Calculated properties

crystal; symmetry; theory; result
BaCo2(PO4)2; R-3; r2SCAN; energy of formation -2.3 eV/atom
tetragonal Pd6CuZn2Tl; No. 129; r2SCAN; volume 15 Å³/atom